Calculated properties

Ir3Zn(100) surface (space group Imm2), d_slab = 4.1 Å by MGGAC → DOS within ~0.2 eV of EF 1.155 states/eV per atom
Sc3RhCu2, slab cut parallel to the (10-10) plane, thickness ≈ 8 Å, indexed as {211} in the underlying cubic cell, Ni substituted for the outermost Cu by r2SCAN meta-GGA → DOS within ~0.2 eV of EF 0.787 states/eV per atom